Computed values

Mg3Ru2PtSn3(10-10) slab (P-62m, hexagonal), d_slab = 6.5 Å / DFT (PBEsol) / calculated bandgap: 0.00 eV
ZnTiO3(010) slab (Cmc2_1, orthorhombic), d_slab = 20.5 Å / hybrid DFT (HSE06) / calculated bandgap: 4.04 eV; vs observed: bulk ZnTiO3 (R-3): band gap 3.1 eV